the (100) Zr6C2N surface in P42/mnm (slab thickness = 10.8 Å) was studied in GGA-PBEsol, where its work function Φ equals 3.0 eV.
the (11-20) TiVN surface in P3m1 (slab thickness = 5.8 Å) was studied in optB88-vdW, where its magnetic moment per atom equals 0.2 μB/atom.
the (010) BeZnS2 surface in Pmc21 (slab thickness = 12.5 Å) was studied in mTASK, where its calculated band-gap energy equals 4.7 eV.
Within HISS, the (100) CaPtPdGa2 surface in P4/nmm (slab thickness = 8.2 Å) (remark: doubtful: it includes the strain energy of another functional's geometry) is found to have a surface energy of 1.1 J/m².
Within vdW-DF2, the (110) NbCo2Cu surface in Fm-3m (slab thickness = 8.2 Å) is found to have a N(E) within ~0.2 eV of EF of 0.767 states/eV per atom.
Zr2IrNi3Si4 in P-4m2 was studied in HSE12s, where its N(E) within ~0.4 eV of EF equals 0.293 states/eV per atom.
A neutral O vacancy (next to 3 Y and 1 Zr) in Y6ZrO12 in R-3 (cell size N_atoms = 38) was studied in r²SCAN, where its N(E) within ~0.4 eV of EF equals 0.636 states/eV per atom.
A neutral Al-on-Co antisite defect in Sc2CoAl3 in P63/mmc (cell size N_atoms = 36) was studied in HSE12s, where its N(E) within ~0.4 eV of EF equals 0.441 states/eV per atom.
Within r2SCAN+rVV10, Mg2Ga2S5 in P-3m1 is found to have a cell volume per atom of 20 Å³ per atom.
Within GGA-PBEsol, Zn substituting for Ga (site 2 of 3) in InGaN2 in Pm (1 in 6) (remark: doubtful) is found to have a cell spin magnetic moment of 0.106 μ_B and a max. atomic spin moment ms of 0.023 μ_B.
the (101) CuAl6 surface in I4/mmm (slab thickness = 8.4 Å) was studied in GGA-PBEsol, where its surface energy equals 1.2 J/m².
Ru2Pt2CuAgAl12 in I4mm was studied in GGA-PBEsol (remark: doubtful: the cell and its end members may not have kept one structure), where its ΔH_mix relative to RuPtCuAl6 (P4mm) and RuPtAgAl6 (P4mm) equals -0.769 meV per atom.